Simulation summary

* Ta(NH₂)(HF)F₃ adsorbate on an ε-TaN(101̄1) slab with N termination: rev-vdW-DF2 d(Ta–N) in the adsorbate 2.14 Å, max. N-H bond length (adsorbate) 1.03 Å